ωB97M-V/SMD//B3LYP-D4 predicts that the aqueous cleavage of the Sn-O bond of Sn(OH)3-OIn(OH)2(H2O) (a cluster model of an oxide of In, Ga, Zn or Sn, such as IGZO or ITO) by oxalic acid (3 further explicit waters, etchant at 1 mol/L, a path on which the metal first binds the new group) (remark: this method missed its lab check; the change with temperature is unreliable; the metal has fewer neighbors than in many solids, so may react far more easily than its film; the metal may hold too few waters; ωB97M-V's barriers on metals are below measured ones; forms with a further bridge, which can be much lower, were left out) has a log10 k (Eyring, per bond, k in s⁻¹, 80 °C, 1 M etchant) of 2.8. PBE0-D3(BJ) on r2SCAN+rVV10 geometries predicts that the reaction Al-O + NH3 → Al-NH2 + H-O of one molecule with one Al-O bond in Al₂SiO₅ in non-crystalline form (one site chosen for a low-lying TS, d(Al–O) = 1.7 Å, ∠Al–O–Al = 126°, 4 O on the attacked Al, 2 Al on the leaving O) (remark: barely checked against measurements; a learned potential made the glass; other bonds change too; probably about 0.2 eV too low, to judge by coupled cluster on molecules; the search is unsure in glasses with a metal; includes the molecule's move from another atom, where it may react more easily; the attacked bond doesn't fully break) has an ETS − E(lowest state of the molecule beside the bond) of 0.75 eV. DD-PBE0 on HSE06 geometries predicts that a substitutional Li impurity at the Ga site in β-Ga₂O₃ (#12) (charge -1, spin 1/2, on the Ga site with 4 O at a mean 1.84 Å, about Cs symmetry, nucleus: Ga with 6 O at 1.93 to 2.10 Å, 2.01 Å from the atom with the most spin, mean of 2 alike) (remark: the isotropic part lacks core polarization) has a ⁶⁹Ga isotropic hyperfine coupling of -67.0 MHz and an axial hyperfine coupling constant b of ⁶⁹Ga (with A∥ = a + 2b) of -0.93 MHz. r²SCAN predicts that Ag on Hf's site in monoclinic HfO2 (P21/c) (charge +1) (remark: such values missed their lab check) has an initial-state O 1s ΔBE referenced to the defect-free host (1 atom, distance to defect center 2.0 Å, algebraic minimum over 2 nonequivalent sites at that distance) of 1.48 eV, an initial-state O 1s core-level shift (CLS, binding-energy scale) from pristine bulk for one atom in the shell 2.0 Å from the defect center, higher in value of the shell's 2 site classes of 1.71 eV, an initial-state O 1s ΔBE referenced to the defect-free host (1 atom, distance to defect center 2.1 Å, algebraic minimum over 2 nonequivalent sites at that distance) of 0.93 eV, an initial-state O 1s core-level binding energy shift relative to the pristine crystal, averaged over 2 atoms at 2.1 Å from the defect center (higher value of 2 inequivalent site types at that distance) of 1.15 eV, an initial-state chemical shift of the oxygen 1s binding energy for one atom 2.2 Å from the centre of the defect, referenced to the perfect lattice of 0.81 eV and an initial-state chemical shift of the oxygen 1s binding energy for one atom 2.8 Å from the centre of the defect, referenced to the perfect lattice of -0.45 eV. rev-vdW-DF2 gives Ir(hfac)(CO)2 adsorbed on Ir(211) precovered with 5.5 H per nm² (1.82 nm² cell, hfac: hexafluoroacetylacetonate) a q_ads (Bader) of -0.63 e, an adsorption-induced work function change of 0.19 eV and a harmonic ν_max of the adsorbate of 3067 cm-1. r²SCAN gives the O–vacancy pair in C (#227) (μ_tot(q = +1) = 1 μB, μ_tot(q = 0) = 2 μB) (remark: may be a broken-symmetry spin state) a mass-weighted atomic displacement between the relaxed +1 and 0 charge states of 0.34 amu^½ Å and a largest atom displacement on changing charge state, +1/0 of 0.05 Å. DD-PBE0 on HSE06 geometries gives a pair made of a vacant Si site and a substitutional P impurity at the Si site in 3C-SiC (3C polytype, charge 0, spin 3/2, about Cs symmetry, nucleus: C with 3 Si at 1.84 Å, with the most spin) an A_iso(¹³C) of 38.4 MHz, an axial component b of the carbon-13 hyperfine tensor (A∥ = a + 2b) of 19.1 MHz and a Voronoi spin population of the atom of 0.664 electrons. PBEsol ΔSCF on HSE06 geometries gives a Si atom (bonded to 2 Si at 2.31 to 2.34 Å and 1 Ge at 2.44 Å; 0.0 Å from the defect's centre; 0.7 Å into the Si0.75Ge0.25 from the interface) at a Si dangling bond (backed by two Si and one Ge, a centre of the Pb family) (charge -1; 0.7 Å into the Si0.75Ge0.25 from the interface) in a stack of SiO2 on Si0.75Ge0.25(001) strained to Si (remark: atoms' shifts narrowly missed their lab check; one small model of the interface; the alloy is an ordered stand-in; the frozen core made Si's shifts 12% too large in test molecules) a Si 2p core-level shift (CLS) from the mean binding energy inside the Si₀.₇₅Ge₀.₂₅ in the absence of the defect of -1.26 eV, a Si 2p initial-state shift with respect to the average binding energy in the interior of the Si₀.₇₅Ge₀.₂₅ without the defect of -1.33 eV and a core-hole screening term in the silicon 2p photoemission shift from the mean line inside the Si₀.₇₅Ge₀.₂₅ before the defect is introduced of 0.07 eV.